DFT results

Task: estimate the r²SCAN+rVV10 result for the band of the Si-O stretch of OH bonded to Si (mixed with the motion of the slab's own bonds; bend of OH bonded to Si; 2 modes per cell) at the reacting site before the step O-SiMe3* + GaMe3 → O-GaMe2* + SiMe4 (earlier: SiMe3(NMe2) binds at O-H and loses NMe2 as HNMe2) on OH-terminated α-cristobalite SiO2(101) with 4.9 single Si-OH groups per nm² (supercell cross-section 1.6 nm²).
Answer: average length of the stretching bonds 1.624 Å, bond-parallel Cartesian force constant k∥ between the two bonded atoms 27.3 eV/Å² and weight of the assigned motion in the band 58 %